Calculations on CuRb<sub>5</sub>As<sub>2</sub> (P6<sub>3</sub>/mmc, no. 194) with r2SCAN+rVV10 shifted to the HSE06 gap yield a theoretical blueshift of the absorption onset from the bandgap of 0.77 eV, an energy at which direct absorption first reaches 10 per micrometre of 1.95 eV, a coefficient of direct absorption for 589 nm light of 17 per μm and an ideal solar cell efficiency for a 0.5 μm thick absorber with direct absorption only of 13.1 %.
With r2SCAN+rVV10, we obtain for the 121Sb Mössbauer spectrum of CaAuSb (R3m) a mean IS (vs. InSb) of 0.95 mm/s.